DFT results

| compound | space group | method | remark | mixing enthalpy with respect to P63/mmc SrMnO₃ and P63/mmc BaMnO₃ [meV/atom] |
|---|---|---|---|---|
| hexagonal Mn₄Sr₃BaO₁₂ | P6̄m2, #187 | DFT-PBE | not the ground state; doubtful: the cell and its end members may not have kept one structure | 10.78 |